With r²SCAN, we obtain for a dilute Cd solute in Nb5B6 (Cmmm) a solution energy of Cd on the Nb site of 3.08 eV, a Nb-site substitutional solution enthalpy of Cd at solute saturation of 3.08 eV and a relaxation volume of Cd on the Nb site of 2.4 Å³.
With r²SCAN, we obtain for the (0001) face of zirconium aluminum carbide Zr2Al3C4 (P6_3/mmc) an E_surf of 1.71 J/m^2.
Calculations on the (110) face of palladium boride Pd2B (Pnnm) with r²SCAN (remark: on (110), next to Pd) yield an energy barrier for H2S dissociation from the molecularly adsorbed state (r²SCAN) of 0.16 eV, an adsorption energy ΔE_ads of H2S dissociated into neighboring fragments, calculated with r2SCAN of -1.44 eV and an ETS for H2S dissociation in r2SCAN of -0.757 eV.
Calculations on YSe2H2Br (P2_1/m) with r²SCAN yield a formation energy of -1.07 eV/atom.
With r²SCAN, we obtain for the (114) face of intermetallic HfCo2Al5 (I4/mmm) an electron work function of 4.55 eV.
Calculations on ordered K0.5Na1.5Ga2Se3 (C2/m) with the study of doping limits (r2SCAN+rVV10, against HSE06's band edges) yield an upper limit of the Fermi level under n-type doping, measured down from the CBM of 0.21 eV and a Fermi-level limit for hole doping, measured upward from the top of the valence band of -0.47 eV.
With r2SCAN+D4, we obtain for the (11-26) surface of Ga2ZrI6 (R-3) an E_surf of 0.16 J/m^2.
Calculations on Zr4O5N2 (I4cm) with HSE yield a computed lowest direct bandgap of 3.75 eV and a computed band gap with SOC of 3.60 eV.
With the study of adsorption in HSE06 (starting from r2SCAN's structures), we obtain for the (10-11) face of hexagonal tantalum diboride an Ead of O using HSE06 of -1.241 eV.
Calculations on the point defect Va_N^{×} in SiPN3 (P2_1) (at the N-rich extreme) with r²SCAN yield a ΔEf of 3.66 eV.
Calculations on the point defect Va_O^{×} in delafossite CuLaO2 (at the O-rich extreme) with r²SCAN yield a ΔEf of 5.39 eV.
Calculations on HgSHCl (P6_3mc) with r2SCAN+rVV10 yield a V/N of 20.3 Å³ per atom.
Calculations on Ba2GeSb2 (P21/c) with r2SCAN+rVV10 yield a magnetic moment per atom of 0.00 μB/atom.
With the study of adsorption in HSE06+D4 (starting from r2SCAN's structures), we obtain for the (10-10) face of indium titanium nitride InTi3N2 (P6_3/mmc) a ΔE_H* (HSE06+D4) of -0.64 eV, a HSE06-D4 adsorption energy of OH of -1.64 eV and a difference in adsorption energies (H minus OH) at the HSE06-D4 level of 1.00 eV.
Calculations on rock-salt dysprosium antimonide with r²SCAN yield a formation energy of -1.39 eV/atom.
Calculations on the tin telluride Sn2Te3 (R-3m) with r2SCAN+rVV10 yield a degree of elongation of the equilibrium particle shape of 1, a Wulff shape flatness of 2.11, a Wulff area fraction of the main facet family of 41 %, a mean specific surface energy of the Wulff polyhedron of 0.297 J/m^2, a formation energy of a 5 nm nanoparticle of -0.150 eV/atom and a sphericity of the equilibrium crystal shape of 0.83.